ZnPt2Zr2 (P4/mbm, tetragonal)
functional: r2SCAN meta-GGA
main component Vzz of the EFG tensor at Pt: 26.4 ×10²¹ V/m²
Pt-site field-gradient asymmetry parameter: 0.19

Zn7AuBa2 (P-4m2, tetragonal)
functional: r2SCAN meta-GGA
main component Vzz of the EFG tensor at Au: 17.4 ×10²¹ V/m²
Au-site field-gradient asymmetry parameter: 0.00

Ga2PtMg (Cmcm, orthorhombic)
functional: r2SCAN meta-GGA
main component Vzz of the EFG tensor at Pt: 5.55 ×10²¹ V/m²
Pt-site field-gradient asymmetry parameter: 0.67

IrPt3S8 (R-3m, rhombohedral)
functional: r²SCAN+rVV10
main component Vzz of the EFG tensor at Ir: 17.4 ×10²¹ V/m²
Ir-site field-gradient asymmetry parameter: 0.00
absolute value of the nuclear quadrupole coupling constant of iridium: 343 MHz
highest-frequency Ir NQR line: 172 MHz

Zn2Ir4FeTi (P4/mmm, tetragonal)
functional: r2SCAN meta-GGA
main component Vzz of the EFG tensor at Ir: -3.03 ×10²¹ V/m²
Ir-site field-gradient asymmetry parameter: 0.24
absolute value of the nuclear quadrupole coupling constant of iridium: 59.8 MHz
highest-frequency Ir NQR line: 30.2 MHz

FeO2F2 (P-1, triclinic)
functional: r²SCAN+U+rVV10
main component Vzz of the EFG tensor at F: -4.58 ×10²¹ V/m²
F-site field-gradient asymmetry parameter: 0.28

BaSrCa2Pd (P4/mmm)
functional: r2SCAN meta-GGA
main component Vzz of the EFG tensor at Ba: -1.16 ×10²¹ V/m²
absolute value of the nuclear quadrupole coupling constant of barium: 6.62 MHz
highest-frequency Ba NQR line: 3.31 MHz
main component Vzz of the EFG tensor at Sr: -8.86 ×10²¹ V/m²

Ga3Ir4Zr (P4/mmm, tetragonal)
functional: r2SCAN meta-GGA
main component Vzz of the EFG tensor at Ir: 10.6 ×10²¹ V/m²
Ir-site field-gradient asymmetry parameter: 0.55

IrRh3Ca2P4 (P-4m2, tetragonal)
functional: r2SCAN meta-GGA
main component Vzz of the EFG tensor at Ir: -4.63 ×10²¹ V/m²
Ir-site field-gradient asymmetry parameter: 0.00

HgGeF5 (P-1)
functional: r²SCAN+rVV10
main component Vzz of the EFG tensor at Hg: -27.8 ×10²¹ V/m²
Hg-site field-gradient asymmetry parameter: 0.24
absolute value of the nuclear quadrupole coupling constant of mercury: 260 MHz
highest-frequency Hg NQR line: 131 MHz

AuPd4Sr2Ge3 (P-4m2, tetragonal)
functional: r2SCAN meta-GGA
main component Vzz of the EFG tensor at Au: 7.55 ×10²¹ V/m²
Au-site field-gradient asymmetry parameter: 0.00

AuLaBaSi3 (Fmmm, orthorhombic)
functional: r2SCAN meta-GGA
main component Vzz of the EFG tensor at Au: 39.7 ×10²¹ V/m²
Au-site field-gradient asymmetry parameter: 0.15
absolute value of the nuclear quadrupole coupling constant of gold: 525 MHz
highest-frequency Au NQR line: 263 MHz

BiIrBr6 (C2)
functional: r²SCAN+rVV10
main component Vzz of the EFG tensor at Ir: -2.17 ×10²¹ V/m²
Ir-site field-gradient asymmetry parameter: 0.99

AuMn4SiC2 (P-6m2, hexagonal)
functional: r2SCAN meta-GGA
main component Vzz of the EFG tensor at Au: -12.9 ×10²¹ V/m²
Au-site field-gradient asymmetry parameter: 0.00
absolute value of the nuclear quadrupole coupling constant of gold: 171 MHz
highest-frequency Au NQR line: 85.3 MHz

C15H14AuCl2NS2 (C2/c, monoclinic)
functional: r²SCAN+rVV10
main component Vzz of the EFG tensor at Au: 8.98 ×10²¹ V/m²
Au-site field-gradient asymmetry parameter: 0.30

Sc3PtC (Imma)
functional: r2SCAN meta-GGA
main component Vzz of the EFG tensor at Pt: -18.8 ×10²¹ V/m²
Pt-site field-gradient asymmetry parameter: 0.61

CuPtSr2 (P21/m, monoclinic)
functional: r2SCAN meta-GGA
main component Vzz of the EFG tensor at Pt: 14.0 ×10²¹ V/m²
Pt-site field-gradient asymmetry parameter: 0.44

Hg(ClO4)2·6H2O (P-3m1)
functional: r²SCAN+rVV10
main component Vzz of the EFG tensor at Hg: -2.67 ×10²¹ V/m²
Hg-site field-gradient asymmetry parameter: 0.00
absolute value of the nuclear quadrupole coupling constant of mercury: 25.0 MHz
highest-frequency Hg NQR line: 12.5 MHz

AuY2 (Pnma, orthorhombic)
functional: r2SCAN meta-GGA
main component Vzz of the EFG tensor at Au: -18.0 ×10²¹ V/m²
Au-site field-gradient asymmetry parameter: 0.85
absolute value of the nuclear quadrupole coupling constant of gold: 239 MHz
highest-frequency Au NQR line: 133 MHz

Ti2AuN (Cmcm)
functional: r2SCAN meta-GGA
main component Vzz of the EFG tensor at Au: 20.0 ×10²¹ V/m²
Au-site field-gradient asymmetry parameter: 0.06
absolute value of the nuclear quadrupole coupling constant of gold: 264 MHz
highest-frequency Au NQR line: 132 MHz

IrRh2Mn (I4/mmm, tetragonal)
functional: r2SCAN meta-GGA
main component Vzz of the EFG tensor at Ir: -1.36 ×10²¹ V/m²
Ir-site field-gradient asymmetry parameter: 0.00
absolute value of the nuclear quadrupole coupling constant of iridium: 26.8 MHz
highest-frequency Ir NQR line: 13.4 MHz

PdOsTi2Sb2 (I-42d, tetragonal)
functional: r2SCAN meta-GGA
main component Vzz of the EFG tensor at Os: 1.33 ×10²¹ V/m²
Os-site field-gradient asymmetry parameter: 0.00

Ir2TiZrCa (I-4m2, tetragonal)
functional: r2SCAN meta-GGA
main component Vzz of the EFG tensor at Ir: -28.0 ×10²¹ V/m²
Ir-site field-gradient asymmetry parameter: 0.22
absolute value of the nuclear quadrupole coupling constant of iridium: 552 MHz
highest-frequency Ir NQR line: 278 MHz

AuY2KTe4 (Cmcm, orthorhombic)
functional: r²SCAN+rVV10
main component Vzz of the EFG tensor at Au: 9.12 ×10²¹ V/m²
Au-site field-gradient asymmetry parameter: 0.97
absolute value of the nuclear quadrupole coupling constant of gold: 121 MHz
highest-frequency Au NQR line: 69.2 MHz